DFT results

A Mg–vacancy defect pair (Mg$_\text{Ga}$–V$_\text{Ga}$) in α-gallium nitride (charge -1, spin 3/2, about C1 symmetry, nucleus: Ga with 4 N at 1.93 to 1.95 Å, 3.85 Å from the atom with the most spin) was studied in DFT-HSE06 (remark: the isotropic part lacks core polarization), where its principal value of A(⁶⁹Ga) closest to zero equals -32.3 MHz, its ⁶⁹Ga principal hyperfine coupling constant (second largest in magnitude) equals -32.9 MHz and its largest-magnitude principal value of the ⁶⁹Ga hyperfine tensor equals -33.9 MHz.

Ga-site Cr in monoclinic gallium oxide (charge +1, spin 1, on the Ga site with 6 O at a mean 2.00 Å, about Cs symmetry, nucleus: Ga with 4 O at 1.82 to 1.89 Å, 3.32 Å from the atom with the most spin, mean of 2 alike) was studied in DFT-HSE06 (remark: the isotropic part lacks core polarization), where its principal value of A(⁶⁹Ga) closest to zero equals 14.6 MHz, its ⁶⁹Ga principal hyperfine coupling constant (second largest in magnitude) equals 14.8 MHz and its largest-magnitude principal value of the ⁶⁹Ga hyperfine tensor equals 18.4 MHz.